DFT results

Crystal	Symmetry	Case	Functional	Remark	Result	measured
Ga2AuBaSi	I4mm, No. 107	-	MS-PBEl	-	DOS within ~0.2 eV of E_F 0.404 states/eV per atom	-
HgCu2Br2ClI	P1, No. 1	-	B1WC	doubtful: it includes the strain energy of another functional's geometry	enthalpy of mixing ΔH_mix from the P1 end members Cu2HgBr3I and Cu2HgCl3I -0.052 meV per atom	-
ZnMg2O3	Immm, No. 71	at 8 GPa	HSE06 hybrid DFT	-	computed E_g (direct) 5.768 eV	-
CdLiRbTe2	I-4m2, No. 119	-	r2SCAN meta-GGA	-	E_f -1.05 eV atom⁻¹	-
rock-salt InP	Fm-3m	-	r2SCAN meta-GGA	-	room-temperature resistivity 47.4 μΩ·cm	-
SnGe3	Pmn21, No. 31	-	AM05	-	DOS within ~0.4 eV of E_F 0.082 states/eV per atom	-
HfSnSe2Te2	C2/m	-1% biaxial strain in the (100) plane	HSE12+SOC	-	computed E_gap 0.00 eV	-
CrMoV2	Fm-3m, No. 225	-	MACE-MPA-0 (machine-learned potential)	-	average volume per atom 13.5 Å3/atom	-
Cd3MnO4	Pmmm, No. 47	on the lattice of MgCd3O4	GGA-PBEsol	-	DOS within ~0.2 eV of E_F 0.164 states/eV per atom; spin polarisation near the Fermi level 82.12 %; largest on-site spin moment 4.181 μ_B	-
Lu2YMgO	P4/mmm, No. 123	-	r2SCAN meta-GGA	-	average volume per atom 21.3 Å3/atom	-
NbSiP	P4/nmm, No. 129	+4.5% shear strain between [001] and [110]	GGA-PBEsol	without LO-TO splitting	highest Γ-point phonon frequency 473 cm-1	-
GaVO4	I-4	-	MACE-MPA-0+D3(BJ) (machine-learned potential)	-	min. optical phonon freq. at Γ (imag. as negative) 78.24 cm-1	-
RhIr2Ru3Mo2	Amm2, No. 38	-	PET-OMat-S (machine-learned potential)	-	min. optical phonon freq. at Γ (imag. as negative) 107.2 cm-1	-
SnInP	F-43m, No. 216	-	PET-OMat-S (machine-learned potential)	-	E_f 0.37 eV atom⁻¹	-
SnInZr	Cmcm, No. 63	-	SevenNet-0 (machine-learned potential)	-	B_0 75 GPa	-
AuAg	P4/nmm	-	HSEsol	-	computed E_gap 0.00 eV	-
Mg2Ge	P-62m	-	rSCAN	doubtful: it includes the strain energy of another functional's geometry	E_f -0.26 eV atom⁻¹	Mg2Ge (CaF2 type (C1), Fm-3m): formation enthalpy = -115 kJ/mol (298 K)
Al2Se5	C2/m, No. 12	-1% uniaxial strain along [010]	DFT-LDA	-	strain-induced change in total energy 0.712 meV per atom; uniaxial stress (+ tensile, − compressive) -0.969 GPa	-
NaTe	P-1, No. 2	-	r2SCAN meta-GGA	doubtful: two programs disagree under PBEsol	mean clamped-ion dielectric constant 8.071; direction-averaged n(0) 2.841	-
La2HfO5	Cmcm	-	GGA-PBEsol	without LO-TO splitting	highest Γ-point phonon frequency 660 cm-1	-
Al7As5Sb2	R3m, No. 160	at 1.5 GPa	HISS	-	computed E_g (direct) 1.824 eV	-
Rb2PoBr6	I4/m, No. 87	-	LAK	-	electron effective mass m* 0.58 m₀	-
GaInSeTe	P3m1, No. 156	-1.5% biaxial strain in the (0001) plane	r²SCAN+D3(BJ)	-	perpendicular strain ε_⊥ along the (0001) normal 0.856 %	-
Cs2CaZn2Se3S	Cm	-	GGA-PBEsol	-	static dielectric constant 10.5	-
Pb3SrS4	R-3m, No. 166	-	r2SCAN meta-GGA	-	average volume per atom 27.0 Å3/atom	-
Cd2Zn2S3Te	R3m	-3% biaxial strain in the (0001) plane, other dimensions held	MACE-MPA-0 (machine-learned potential)	-	strain-induced change in total energy 15.10 meV per atom; avg. in-plane stress (+ = tension) -3.423 GPa	-
In2AgAsSe2	I-4m2, No. 119	-	r2SCAN meta-GGA	doubtful	c-axis κ_lat at 300 K 0.997 W m-1 K-1	-
Hg3ZnTe4	Amm2	-	BEEF-vdW	-	E_f -0.13 eV atom⁻¹	-
Y3Ag2AuCu3In3	Imm2	-	GGA-PBEsol	-	polycrystalline longitudinal elastic wave velocity v_l 3.923 km s⁻¹; speed of sound (shear waves, polycrystal) 1.855 km s⁻¹; θ_D^el 232.7 K	-
Ag2N2C2SO	Pm, No. 6	-	r²SCAN+D3(BJ)	-	E_f -0.02 eV atom⁻¹	-
Cd3SSe2	P3m1, No. 156	-	r²SCAN+D3(BJ)-ATM	-	average volume per atom 27.3 Å3/atom	-
LiSrSb	P63/mmc	-	GGA-PBEsol	-	B_0 36 GPa	-